Calculated properties

Ga4AlAs5 in Cm, V_As⁰ defect (site 3 of 5), 30-atom cell / GGA-PBE / average outward relaxation of the first-neighbor shell around the defect: -0.217 Å / maximum atomic displacement in the host lattice: 0.478 Å
ZrAl3-type Pd3Tl in I4/mmm, V_Pd⁰ defect (site 1 of 3), 32-atom cell / GGA-PBEsol / density of states within about 0.4 eV of the Fermi energy: 0.437 states/eV per atom
Bi2OS2 in P4/nmm, sheet, 2 layers / PBE+D3 / electron affinity (EA): 4.5 eV
BiScO3 in R3c, Mn substituting for Sc, 1 in 6 / r²SCAN+rVV10 (remark: doubtful: it includes the strain energy of another functional's geometry) / substitutional energy: 4.6 eV